First-principles data

Sb at the Σ13 (431) symmetric tilt grain boundary about [-111] in bcc Mo, one solute per 1.01 nm² of boundary area / RPBE (remark: the same calculation in r2SCAN missed its lab check) / impurity segregation energy from substitutional solution in bulk molybdenum, energetically most favourable site (negative if bound): -0.78 eV
Ge at the coincidence-site interface joining Mo(110) to TiN(001), minimum-energy interstitial site, 1 solute atom/0.84 nm², supercell matching 12:10 surface cells, rotation θ = 26.2°, ε(TiN) = -1.9%, -4.1% / DFT (r2SCAN) (remark: not checked against measurements; an idealized interface, with no sites tried inside the TiN) / segregation energy relative to a substitutional site in bulk Mo (negative = favorable segregation): -1.12 eV